Computed values

## YCu3O4 (yttrium copper oxide) (#223), F substituting for O (F_O), on 1 of 16 sublattice sites
HSE06 hybrid DFT results
substitution energy: -1.14 eV

## MgScNO (#123), Y substituting for Sc (Y_Sc), on 1 of 8 sublattice sites
MS-B86bl results
substitution energy: 0.94 eV